Computed values

* CaWO4 (I41/a), (101) surface, 14.2 Å film: HLE17 calculated bandgap energy 4.09 eV
* SrMgAu5 (I-4m2), (100) surface, 10.7 Å film: r2SCAN+SOC calculated bandgap energy 0.00 eV